When a (100)-oriented O2 Os1 surface (space group Pa-3, cubic) (slab: large) is calculated with BEEF-vdW, on RPBE's structures, the H adsorption energy (BEEF-vdW) is -0.34 eV, the S adsorption energy (BEEF-vdW) is 0.00 eV and the ΔE_H* − ΔE_S* from BEEF-vdW is -0.34 eV.
When Sm(HCO2)3 (space group R3m, rhombohedral) is calculated with HSE06 (remark: 4f levels left out), the calculated electronic band gap is 5.95 eV.